- sodium hexafluoroiridate(IV) [P-31m], at 15 GPa: DFT-r2SCAN magnetic moment 0.1 μB/atom
- Ta3Pb3C4Ge2 [Pmm2]: DFT-r2SCAN average DOS within approximately ±0.4 eV of the Fermi level 0.488 states/eV per atom
- Zr3PdNi3Bi4 [Pm]: DFT-PBEsol V/N 20 Å^3/atom
- Mg2Pt9Ni [P4/mmm]: vdW-DF2 (remark: doubtful: it includes the strain energy of another functional's geometry) formation enthalpy -0.3 eV/atom
- YRuPO [P4/nmm], -1% biaxial strain in the (001) plane: SevenNet-0 (machine-learned potential) strain energy per atom 3.020 meV/atom, ⟨σ∥⟩ (tension positive) -3.088 GPa
- Li5HCl4 [I4/mmm], +1% uniaxial strain along [110]: DFT-HSE06 calculated direct band gap 5.850 eV, strain energy per atom 0.159 meV/atom, σ (uniaxial, tension positive) 0.410 GPa
- Ta2IrCo3Ni2 [Cmmm]: DFT-HSE06 average DOS within approximately ±0.2 eV of the Fermi level 0.263 states/eV per atom, DOS spin polarization near EF 17.27 %, maximum spin magnetic moment on a single atom 1.313 Bohr magnetons
- IGZO [R3m], +3% biaxial strain in the (11-20) plane: DFT-r2SCAN electron effective mass 0.21 m_e; vs observed: unstrained InGaZnO4 (amorphous): electron mass 0.34 m_e
- Fe2Pd3Ni3 [Pmmm]: HISS (remark: doubtful: it relaxed to a cell whose proportions differ from the given one's by over 8%) magnetic moment 1.3 μB/atom
- In3B2PAs4 [Imm2]: TM average DOS within approximately ±0.2 eV of the Fermi level 0.053 states/eV per atom
- RuNiCu [Imm2], at 5 GPa: DFT-r2SCAN V/N 12 Å^3/atom
- FePd2PtNi4 [Pmmm], on the lattice of FeCo2PtNi4: v2-sregTM magnetic moment 0.8 μB/atom
- CdSbP [C2]: BEEF-vdW calculated direct band gap 0.564 eV
- HgIrF6 [R-3]: DFT-PBEsol average DOS within approximately ±0.2 eV of the Fermi level 0.758 states/eV per atom, DOS spin polarization near EF -96.66 %, isotropic shear modulus μ (Hill approximation) 8.17 GPa, Hill-averaged Young's modulus 22.28 GPa, elastic constant C11 34.01 GPa, elastic constant C12 18.14 GPa
- Hf3Co3Cu4 [P3m1]: DFT-r2SCAN magnetic moment 0.6 μB/atom
- YAl2GaN4 [Cmmm], on the lattice of ScAl2GaN4: mTASK (remark: doubtful) hole effective mass (harmonic mean over directions) 0.614 m_e
- barium hexafluorostannate [Fm-3m], +1.6% biaxial strain in the (111) plane: B3LYP calculated band gap 8.2 eV
- VClBr3 [Pmn21], at 2 GPa: OFR2 average DOS within approximately ±0.2 eV of the Fermi level 0.831 states/eV per atom, DOS spin polarization near EF 100 %, maximum spin magnetic moment on a single atom 1.042 Bohr magnetons
- OsPd8 [I4/mmm]: DFT (LDA) magnetic moment 0.0 μB/atom
- YWF6 [Fm-3m]: PET-MAD-S 1.6 (machine-learned potential) formation enthalpy -3.1 eV/atom
- MgAu2Ga [Fm-3m]: TM average DOS within approximately ±0.2 eV of the Fermi level 0.271 states/eV per atom
- NbMnIn [P63/mmc]: DFT-r2SCAN transverse acoustic velocity vT in polycrystalline form 2.648 km/s, Debye temperature derived from elastic moduli 336.4 K
- KScTe2 [P63/mmc]: RS-DDH calculated direct band gap 2.153 eV
- ordered Sn0.5Ge0.5Se0.25Te0.75 [I4/mmm]: PET-OMAD-S (machine-learned potential) (remark: without LO-TO splitting) highest Γ-point phonon frequency 121 cm^-1
- Ba5AuZn4 [P4/mmm], +1.5% uniaxial strain along [100]: DFT-r2SCAN average DOS within approximately ±0.2 eV of the Fermi level 0.873 states/eV per atom, σ (uniaxial, tension positive) 0.525 GPa
- ZrMoSi [Pnma], +0.75% biaxial strain in the (001) plane: DFT-r2SCAN cell length a 7.042 angstrom, unit cell dimension b 3.551 angstrom, c lattice constant 8.182 angstrom, ρ 6.989 g/cc, avg. NN distance rNN 2.610 angstrom, distance from zirconium to the closest atom in its first coordination shell 2.769 angstrom
- Mn5CoSn6 [Immm]: PBEsol+DMFT largest lasting magnetic moment of any d shell in the paramagnetic regime 2.382 Bohr magnetons, maximum short-time (τ = 0) d-shell moment 2.855 Bohr magnetons
- IrSbP [P21/c], -0.8% biaxial strain in the (001) plane: DFT-HSE06 (remark: doubtful) hole effective mass (harmonic mean over directions) 0.350 m_e
- ZrAuGa [P63/mmc]: PET-OMat-S (machine-learned potential) lowest zone-center optical phonon frequency (negative if imaginary) -49.81 cm^-1
- Ni7Cu2 [P-31m], at 4 GPa: DFT-PBEsol V/N 10 Å^3/atom
- ordered InSe0.5S0.5 [P2/m]: PET-MAD-S 1.6 (machine-learned potential) (remark: doubtful: it relaxed to a cell whose proportions differ from the given one's by over 8%; without LO-TO splitting) highest Γ-point phonon frequency 316 cm^-1
- InAl5As4P2 [P3m1]: PET-OMAD-S (machine-learned potential) formation enthalpy -0.4 eV/atom